Calculated properties

Formula; Space group; Functional; Energy relative to the composition-weighted average of Cs2AgCoCl6 and Cs2AgCoI6 in their P-3m1 forms [meV per atom]
monoclinic Cs2AgCoI4Cl2; C2/m; DFT-PBEsol; 4.536